Simulation summary

tetragonal SnNi2Zr2 [P42/mnm], (100) surface plane, film thickness 3.5 Å | SOGGA | density of states within about 0.2 eV of the Fermi energy 1.218 states/eV per atom
RhZn2Ga [P21/m] | DFT (PBEsol) | lowest optical-branch frequency at the BZ center (negative for an imaginary mode) 57.44 cm^-1
MgZnS2 [Cm] | r2SCAN meta-GGA | electron band mass 0.24 m0
Zr4AsN2S [P-6m2], (11-20) surface, 5.1 Å film | r²SCAN+D3(BJ) | work function 3.4 eV
Cd5ZnSeTe5 [Cm], P substituting for Te (site 1 of 5), 1 in 15 | r2SCAN meta-GGA | substitution energy E_sub 1.5 eV
monoclinic As2O3 [P21] | HSE06+D3 | calculated band gap 4.6 eV [lab value: As2O3 (monoclinic, P21/c): band gap = 4.0 eV]
tetragonal Zn2Ni6C [P4/mmm] | optPBE-vdW | calculated band gap 0.0 eV
orthorhombic VBa2N3 [Cmcm], neutral vanadium vacancy, periodic cell with 36 atoms | r2SCAN meta-GGA | net spin magnetisation per cell 5 μ_B
cubic HfGe [Fm-3m], As-on-Ge substitution, on 1 of 16 sublattice sites | optB86b-vdW (remark: doubtful: it includes the strain energy of another functional's geometry) | substitution energy E_sub -0.8 eV
CsRb3Cd2Sn2 [Pm] | HSE06 hybrid DFT | calculated largest energy gap near the Fermi level 0.576 eV | calculated E_LUMO − E_HOMO 0.576 eV
tetragonal InPt6Cr [P4/mmm], Sn-on-In substitution, on 1 of 4 sublattice sites | r²SCAN+rVV10 | density of states within about 0.4 eV of the Fermi energy 0.884 states/eV per atom | spin polarization near EF 39.05 % | net spin magnetisation per cell 12.28 μ_B | largest on-site spin moment 3.158 μ_B
trigonal Zr2O [P-31m], neutral O vacancy (site 1 of 2), periodic cell with 27 atoms | r2SCAN meta-GGA | mean radial displacement of the defect's first coordination shell (positive outward) 0.036 angstrom | maximum displacement of a host atom from its unrelaxed position 0.050 angstrom
orthorhombic PdSe2, Hf-on-Pd substitution, on 1 of 8 sublattice sites | HSE06 hybrid DFT (remark: doubtful: it includes the strain energy of another functional's geometry) | substitution energy E_sub -1.7 eV
tetragonal Hg2SiTe4 [I-4], B-on-Si substitution, on 1 of 5 sublattice sites | r2SCAN meta-GGA | substitution energy E_sub 1.6 eV
tetragonal Mo2WNbSi8 [I4/mmm], neutral Si vacancy (next to 4 Mo, 5 Si and 1 W), periodic cell with 24 atoms | DFT-LDA | density of states within about 0.4 eV of the Fermi energy 0.415 states/eV per atom
hexagonal GaAu2Sr [P63/mmc] | r²SCAN+SOC | density of states within about 0.4 eV of the Fermi energy 0.419 states/eV per atom